First-principles data

We ran RPBE + Boltzmann transport on L10 CuAu (P4/mmm) (remark: the same calculation in r2SCAN missed its lab check; the lattice has imaginary phonons at 295 K in one or more functionals) and found that its phonon-limited electrical resistivity along a at 673 K is 7.65 micro-ohm cm, its phonon-limited electrical resistivity along c at 673 K is 8.26 micro-ohm cm and its orientationally averaged phonon-limited resistivity at 673 K is 7.84 micro-ohm cm.
We ran r2SCAN with spin–orbit coupling + Boltzmann transport on LuGe2 (Cmcm) (remark: the same calculation in r2SCAN missed its lab check) and found that its phonon-limited electrical resistivity along a at 673 K is 52.0 micro-ohm cm, its ρb(673 K), phonon-limited is 109 micro-ohm cm, its phonon-limited electrical resistivity along c at 673 K is 38.9 micro-ohm cm and its orientationally averaged phonon-limited resistivity at 673 K is 55.4 micro-ohm cm.